Computed values

TiN/2.4 nm HfO2/0.5 nm SiO2 gate stack (cap plane: 1 Al + 2 Zr, O-plane vacancies: 3, contact-plane vacancies: 4, 2nd plane: 3 O)
functional: Tsu-Esaki tunnelling with the PBEsol/HSE06 barrier and PBEsol band mass
log10 of the gate leakage: -2.51 A/cm²

chalcopyrite copper aluminium ditelluride, antimony on the tellurium site
functional: the study of a defect (r2SCAN+rVV10, against HSE06's band edges)
defect's formation energy in mid-gap, under the growth that favours it: 0.43 eV

three-coordinated O vacancy next to the Al dopant in the polar phase of HfO2 (Δμ(O) = −4 eV)
functional: VASP (HSE06 single points, Freysoldt)
depth of the first electron: 1.74 eV
relaxation energy of the first electron: 1.19 eV
binding energy: 1.28 eV

PaAl4 (Cmcm)
functional: DFT-r2SCAN
net magnetic moment: 0.0 μB per atom

AcThNi4 (P4/nmm)
functional: DFT-r2SCAN
net magnetic moment: 0.0 μB per atom

AcTc2C2 (Fddd)
functional: DFT-r2SCAN
density: 9.87 g/cm³
energy above competing phases: 75 meV/atom
cohesive energy: 6.36 eV/atom
states at Fermi level: 0.40 per eV per atom

(110)-oriented CaPt surface (Pm-3m)
functional: r2SCAN+rVV10
surface energy: 1.1 J/m²

CuScSe2 (P3m1)
functional: DFT-r2SCAN
formation energy: -1.3 eV per atom

NaBe12S12Cl (R3)
functional: DFT-r2SCAN
formation energy: -1.2 eV per atom

K3TaS4 (Pnma)
functional: DFT-HSE06
calculated band gap: 3.7 eV

CuGaSe2–CuInSe2 alloy (10% CuInSe2) doped with Zn to 10^15.7 cm⁻³, grown at 580 °C, anion share 1, copper share 0.8 and a hydrogen partial pressure of 10^0 bar, with a post-growth anneal at 350 °C
functional: VASP (PBEsol with hybrid band edges)
log10 of the holes per cm³: 17.95
log10 of the compensating charge per cm³: 20.03
supersaturation: -1.04 eV

La2ZrSe5 (Pnma)
functional: DFT-r2SCAN
volume: 25 Å³ per atom

Si: silicon with 1 C, 2 O and 2 H added, structure 70e702
functional: our DFT code (PBEsol)
energy from the start: -0.02 eV

Sr2NiCoO6 (P-3m1)
functional: r2SCAN+U
formation energy: -1.9 eV per atom

Pr2YPt2 (R-3)
functional: DFT-r2SCAN
density: 9.67 g/cm³
energy above competing phases: 5 meV/atom
states at Fermi level: 0.82 per eV per atom

Sn impurity in strained Ge(001) under Sb (ε = −1%, Δμ_Sb = −0.08 eV)
functional: our DFT code (r2SCAN)
surface energy: 0.312 J/m²
clearing potential: -0.817 eV
mean surface stress: 0.104 N/m
distance to a phase boundary: 0.74 eV
segregation energy: -0.207 eV

ZrPtSi (F-43m)
functional: DFT-r2SCAN
formation energy: -1.1 eV per atom

NaB2AsO6 (Fdd2)
functional: DFT-r2SCAN
volume: 11 Å³ per atom

diamond (C), doped with 10^20.35 cm⁻³ B, grown at 1700 °C
functional: HSE (25% exact exchange, 33% in cubic BN) defect energies in mass action
log10 of the holes per cm³: 19.70
log10 of the solubility per cm³: 19.82
supersaturation: 0.476 eV

Ni5Ga3Al2 (R-3m), carbon at an interstitial site
functional: DFT-r2SCAN
binding energy of one added C atom: -2.82 eV
volume that one added C atom takes up: 11.0 Å³
change of the cell's net moment with one C atom added: 0.00 μB

CuCd7Rh15TiO32 (R3m)
functional: DFT-HSE06
calculated band gap: 1.9 eV

LaCoSi (P4/nmm)
functional: DFT-r2SCAN
volume: 20 Å³ per atom

TaOF2 (Cmmm)
functional: HSE06+D3
volume: 16 Å³ per atom

Ca3WO6 (P21/c)
functional: DFT-r2SCAN
formation energy: -3.1 eV per atom
expt.: formation enthalpy -2930.5 kJ/mol, or -3.0372 eV/atom (298 K)